First-principles data

Crystal & Space group & Theory & Remark & Result \\
\hline
Ni5In & C2/m & hybrid DFT (HSE06) & doubtful: the cell isn't fully relaxed & E_form -0.15 eV per atom \\
MgCuNi2C & P4/mmm, no. 123 & PBEsol+DMFT & - & largest persistent d-electron local moment in the paramagnet 0.083 Bohr magnetons; maximum equal-time d-shell moment 0.988 Bohr magnetons; quasiparticle mass enhancement 1/Z 1.236 \\